Simulation summary

DFT-PBEsol gives YScAl3N5 [#8] (remark: doubtful: the cell and its end members may not have kept one structure) a mixing enthalpy with respect to I4/m YSc4N5 and I4/m YAl4N5 of 46.83 meV atom⁻¹.